Computed values

compound	symmetry	functional	remark	result
monoclinic BiAsSb2S2Te4	Cm	PBE+D3(BJ)	doubtful: the gap is so narrow that the bands may be inverted	directional harmonic mean hole mass ⟨1/mh*⟩⁻¹ 0.250 m_e
orthorhombic ordered GeS0.5Se0.5	Pmc21	rev-vdW-DF2	-	directional harmonic mean hole mass ⟨1/mh*⟩⁻¹ 0.442 m_e
orthorhombic Al5PAs3Sb	Imm2	r²SCAN	doubtful	directional harmonic mean hole mass ⟨1/mh*⟩⁻¹ 0.289 m_e
monoclinic Sn2PtS2Se4	Cm	vdW-DF-cx	doubtful: the gap is so narrow that the bands may be inverted	directional harmonic mean hole mass ⟨1/mh*⟩⁻¹ 0.460 m_e
monoclinic BiSbSe2Te	C2/m	optB86b-vdW	doubtful: the gap is so narrow that the bands may be inverted	directional harmonic mean hole mass ⟨1/mh*⟩⁻¹ 0.110 m_e
monoclinic CsSrBr2Cl	Pm	LAK	doubtful	directional harmonic mean hole mass ⟨1/mh*⟩⁻¹ 1.723 m_e
Al2InGaSb4	P-42m	GGA-PBEsol	-	directional harmonic mean hole mass ⟨1/mh*⟩⁻¹ 0.089 m_e; shear modulus (VRH average) 26.79 GPa; VRH Young's modulus 68.28 GPa; max. Γ phonon freq. (computed cell) 315.3 cm⁻¹; mixing enthalpy with respect to P-43m Al3InSb4 and P-43m InGa3Sb4 2.265 meV/atom; Poisson's ratio from the Hill-averaged bulk and shear moduli 0.275
monoclinic Zr2TiSi3O12	P2	GGA-PBE	doubtful	directional harmonic mean hole mass ⟨1/mh*⟩⁻¹ 2.253 m_e
orthorhombic Pb4Sn2S4TeSe	Amm2	GGA-PBE	-	directional harmonic mean hole mass ⟨1/mh*⟩⁻¹ 0.619 m_e
Bi2Sb2S3Te3	Cm	PBE+D3(BJ)	-	directional harmonic mean hole mass ⟨1/mh*⟩⁻¹ 0.245 m_e
tetragonal Mg2SiGeAs4	I-4	r²SCAN+rVV10	-	directional harmonic mean hole mass ⟨1/mh*⟩⁻¹ 0.247 m_e; mixing enthalpy with respect to I-42d MgGeAs2 and I-42d MgSiAs2 -0.487 meV/atom
monoclinic HgMg4ZnS4Se2	Cm	GGA-PBE	-	directional harmonic mean hole mass ⟨1/mh*⟩⁻¹ 0.574 m_e; mixing enthalpy with respect to Cm HgZn5S4Se2 and Cm HgMg5S4Se2 9.979 meV/atom
CuAlHfTiO6	R3	GGA-PBE	doubtful	directional harmonic mean hole mass ⟨1/mh*⟩⁻¹ 4.282 m_e
orthorhombic MgAlInS4	Imma	GGA-PBE	-	directional harmonic mean hole mass ⟨1/mh*⟩⁻¹ 0.846 m_e; shear modulus (VRH average) 29.45 GPa; VRH Young's modulus 77.57 GPa; max. Γ phonon freq. (computed cell) 362.2 cm⁻¹; mixing enthalpy with respect to Fd-3m MgIn2S4 and Fd-3m MgAl2S4 18.21 meV/atom
CsKSe3	Cm	r²SCAN	-	directional harmonic mean hole mass ⟨1/mh*⟩⁻¹ 1.551 m_e
monoclinic La2SeO6	C2/c	PBE+D3	doubtful	directional harmonic mean hole mass ⟨1/mh*⟩⁻¹ 3.056 m_e